Computed values

Y3CBi in Cmmm | r2SCAN+rVV10, with independent particles | thin-film extinction coefficient (k) at λ = 193 nm 1.84 | n (film, λ = 193 nm) 1.25
Ru3ZnSi2 in No. 123 | r2SCAN, with independent particles | thin-film extinction coefficient (k) at λ = 193 nm 1.35 | n (film, λ = 193 nm) 2.37 | absorber thickness for OD = 3 at λ = 193 nm 77 nm
HoAgGa in C2/m | r2SCAN, with independent particles | thin-film extinction coefficient (k) at λ = 193 nm 1.99 | n (film, λ = 193 nm) 1.28
Sm6WO12 in R-3 | r2SCAN with the gap of HSE06, with independent particles | thin-film extinction coefficient (k) at λ = 193 nm 0.50 | n (film, λ = 193 nm) 2.13
Li2B2S5 in No. 15 | r2SCAN+rVV10 with the gap of HSE06, with independent particles | thin-film extinction coefficient (k) at λ = 193 nm 0.97 | n (film, λ = 193 nm) 3.06
BaInAs in No. 129 | r2SCAN+rVV10, with independent particles | thin-film extinction coefficient (k) at λ = 193 nm 1.90 | n (film, λ = 193 nm) 1.22
La5Sn3 in P63/mcm | r2SCAN+rVV10, with independent particles | thin-film extinction coefficient (k) at λ = 193 nm 2.15 | n (film, λ = 193 nm) 0.90 | absorber thickness for OD = 3 at λ = 193 nm 53 nm
3C-SiC in F-43m | r2SCAN with the gap of HSE06, with independent particles | thin-film extinction coefficient (k) at λ = 193 nm 0.52 | n (film, λ = 193 nm) 3.75
La3As2O in No. 62 | r2SCAN+rVV10, with independent particles | thin-film extinction coefficient (k) at λ = 193 nm 1.96 | n (film, λ = 193 nm) 1.94
calcium metagermanate perovskite in No. 62 | r2SCAN with the gap of HSE06, with independent particles | thin-film extinction coefficient (k) at λ = 193 nm 0.30 | n (film, λ = 193 nm) 2.12
ZnInGeAs3 in No. 8 | r2SCAN, with independent particles | thin-film extinction coefficient (k) at λ = 193 nm 2.43 | n (film, λ = 193 nm) 1.31
MgV2O5 in No. 63 | r2SCAN+rVV10 with the gap of HSE06, with independent particles | thin-film extinction coefficient (k) at λ = 193 nm 0.06 | n (film, λ = 193 nm) 2.39
ZnSnBi2 in No. 122 | r2SCAN+rVV10, with independent particles | thin-film extinction coefficient (k) at λ = 193 nm 1.98 | n (film, λ = 193 nm) 0.82 | absorber thickness for OD = 3 at λ = 193 nm 58 nm
La3GdO in Pm-3m | r2SCAN+rVV10, with independent particles | thin-film extinction coefficient (k) at λ = 193 nm 1.26 | n (film, λ = 193 nm) 1.03
Ag3Pb in No. 139 | r2SCAN, with independent particles | thin-film extinction coefficient (k) at λ = 193 nm 1.50 | n (film, λ = 193 nm) 0.96
In2BiSb in No. 122 | r2SCAN+rVV10, with independent particles | thin-film extinction coefficient (k) at λ = 193 nm 1.97 | n (film, λ = 193 nm) 0.74